First-principles data

Formula	System	Theory	Remark	Energy relative to AbC AbC stacking [meV per unit cell]	Interlayer spacing between the facing atomic planes [Å]	Electrostatic potential step (vacuum above minus below) [mV]
bilayer of BiTeBr (Te-Bi-Br from the bottom) with its upper layer shifted 5/12 of the cell's long diagonal from AbC CaB stacking	AbC AbC at 1/3, with sites lettered bottom first and anions capitalized	r²SCAN+rVV10	not checked against measurements	12.04	3.235	-1590.7